DFT results

Formula; System; Functional; Computed band-gap energy [eV]
ordered In₀.₅Ga₀.₅Se; 2D sheet; rev-vdW-DF2; 1.34